First-principles data

LiP [P2₁/c, monoclinic], Na substitutional on Li (9-fold site), substitution level 1/32; r2SCAN+D4; energy of substitution 0.5 eV
Ba3Zr2TaO9 [P-3m1], N substituting for O (next to 2 Zr), 1 in 18; HSE06 (remark: doubtful: it includes the strain energy of another functional's geometry); energy of substitution 2.6 eV
TiMnO₄ [P2₁/c, monoclinic], P substitutional on O (next to 1 Mn and 2 Ti), substitution level 1/24; AM05 (remark: doubtful: it includes the strain energy of another functional's geometry); energy of substitution 4.7 eV
MgZnO2 [Pmc21], F substituting for O (next to 3 Mg and 1 Zn), 1 in 16; LDA (remark: doubtful: it includes the strain energy of another functional's geometry); energy of substitution 0.7 eV
NbMoCr₄ [F-43m, cubic], W substitutional on Mo, substitution level 1/4; HSE06 (remark: doubtful: it includes the strain energy of another functional's geometry); energy of substitution -0.2 eV
V₃W₃Mo [P-1, triclinic], Re substitutional on Mo, substitution level 1/4; HSE06 (remark: doubtful: it includes the strain energy of another functional's geometry); energy of substitution -0.9 eV
ordered W₀.₃₇₅Mo₀.₆₂₅ [P4mm, tetragonal], Fe substitutional on Mo (site 2 of 4), substitution level 1/20; PBEsol; energy of substitution 0.7 eV
SrAuAs [P-6m2, hexagonal], Cu substitutional on Au (site 2 of 2), substitution level 1/12; HSE06; energy of substitution 0.2 eV
C15 PuAl₂, La substitutional on Pu, substitution level 1/16; GAM; energy of substitution -0.2 eV
delafossite YCuO2 [R-3m], Mn substituting for Cu, 1 in 7; r2SCAN+rVV10; energy of substitution -0.5 eV
SnSi₇C₂Ge₆ [Cm, monoclinic], N substitutional on C (4-fold site), substitution level 1/6; r²SCAN (remark: doubtful); energy of substitution -0.4 eV
YSc4CuS8 [R3m], P substituting for S (next to 1 Cu and 3 Sc), 1 in 16; r2SCAN+D3(BJ)-ATM; energy of substitution 2.9 eV
In₂NP [Cm, monoclinic], Se substitutional on P (site 3 of 3), substitution level 1/9; r2SCAN-L (remark: doubtful: it includes the strain energy of another functional's geometry); energy of substitution -0.5 eV
Ir₃InB [R-3m, rhombohedral], Hg substitutional on In, substitution level 1/7; MACE-MPA-0 (machine-learned potential); energy of substitution 1.5 eV
rocksaline MgMoN₂, Sn substitutional on Mg, substitution level 1/8; r2SCAN+rVV10 (remark: doubtful: it includes the strain energy of another functional's geometry); energy of substitution 6.1 eV
SbAsTe₃ [Pnma, orthorhombic], Bi substitutional on Te (next to 1 As and 2 Sb), substitution level 1/24; r2SCAN+D3(BJ); energy of substitution 0.7 eV
Bi3Se4 [R-3m], P substituting for Se (6-fold site), 1 in 16; GAM (remark: doubtful: it includes the strain energy of another functional's geometry); energy of substitution 0.7 eV
ordered ScAs₀.₂₅Sb₀.₇₅ [Cmmm, orthorhombic], Sn substitutional on Sb (site 2 of 2), substitution level 1/12; HSE06 (remark: doubtful: it includes the strain energy of another functional's geometry); energy of substitution 1.4 eV
A15 Nb₃Si [Pm-3n, cubic], Cu substitutional on Nb, substitution level 1/24; r2SCAN+rVV10+SOC; energy of substitution 0.6 eV
3R-AgAlO₂, Cu substitutional on Al, substitution level 1/7; r²SCAN; energy of substitution 6.8 eV
MgSc₃Au₂ [Pmc2₁, orthorhombic], Sn substitutional on Mg, substitution level 1/4; HSE06 (remark: doubtful: it includes the strain energy of another functional's geometry); energy of substitution -0.3 eV
AuAg₅ [P-62m, hexagonal], Pd substitutional on Ag (next to 9 Ag and 3 Au), substitution level 1/30; PET-OMat-S (machine-learned potential); energy of substitution -0.2 eV
Hg2Zn4S3Se3 [P1], P substituting for S (site 2 of 3), 1 in 6; r²SCAN; energy of substitution 1.8 eV
SnSi3 [Pm], Pb substituting for Sn (site 3 of 3), 1 in 6; r2SCAN+SOC (remark: doubtful: it includes the strain energy of another functional's geometry); energy of substitution 0.6 eV
Te4O9 [R-3], Pd substituting for Te (6-fold site), 1 in 8; rev-vdW-DF2; energy of substitution 4.5 eV
cubic BAs, Au substitutional on B, substitution level 1/27; vdW-DF-cx (remark: doubtful: it includes the strain energy of another functional's geometry); energy of substitution 3.6 eV
V₃Sn [P4/mmm, tetragonal], As substitutional on Sn, substitution level 1/8; r²SCAN; energy of substitution -1.1 eV
BaNb7O9 [P4/mmm], Ga substituting for Nb (site 3 of 3), 1 in 14; HSE06 (remark: doubtful: it includes the strain energy of another functional's geometry); energy of substitution 2.5 eV
Y₄AsP₂Se [P2/m, monoclinic], S substitutional on Se, substitution level 1/4; r²SCAN; energy of substitution -0.4 eV
Sc₃InS₆ [R3, rhombohedral], Se substitutional on S (site 2 of 2), substitution level 1/24; HSE06; energy of substitution 0.4 eV
TaGe₂ [P3₂12, trigonal], Mo substitutional on Ta, substitution level 1/9; r²SCAN; energy of substitution 0.5 eV
YSi₃ [I4/mmm, tetragonal], Ru substitutional on Y (17-fold site), substitution level 1/8; PBEsol (remark: doubtful); energy of substitution 2.5 eV